* V-Ga-Sn compound V4GaSn [P4/mmm]: HSE06 hybrid DFT elastic constant C33 272.5 GPa, elastic constant C44 115.1 GPa, Poisson's ratio (Hill average) 0.272, longitudinal speed of sound in a polycrystal 6.308 km/s, transverse speed of sound in a polycrystal 3.530 km/s, elastic Debye temperature 479.4 K
* ordered GaAlSTe0.5Se1.5 [P1]: DFT (PBEsol) hole mass (harmonic mean over directions) 0.451 m_e, shear modulus (Hill average) 20.23 GPa, Young's modulus (Hill average) 49.78 GPa, highest zone-centre vibration of the computed cell 464.1 cm⁻¹, energy of mixing from GaAlSSe2 and GaAlSTe2 in the Cc structure 2.968 meV/atom, Poisson's ratio (Hill average) 0.230
* L12 Mn3Ge, -2.4% uniaxial strain parallel to [001]: CHGNet 0.3.0 (machine-learned potential) volume 12 Å³ per atom
* rock-salt YP [Fm-3m]: r2SCAN meta-GGA bulk modulus 90 GPa
* ordered Si0.5Ge0.5Cl2 [Pmn21], under biaxial strain of +1% in the (100) plane: r²SCAN+D3(BJ) energy relative to the unstrained cell 0.286 meV/atom, mean in-plane stress, positive in tension 0.160 GPa
* Nb-Ag-Cu compound NbAg2Cu [P4/mmm], cell parameters taken from NbRu2Cu: PBEsol+SOC computed band gap 0.0 eV
* rubidium cesium mercury telluride (RbCsHgTe) [F-43m]: r2SCAN meta-GGA hole mass (harmonic mean over directions) 0.980 m_e
* InB3Sb2As2 [Cm]: DFT (PBEsol) (remark: doubtful: differences from other cells or methods may come from unequal k-meshes, smearings or other settings; without LO-TO splitting) highest zone-center phonon frequency 637 cm⁻¹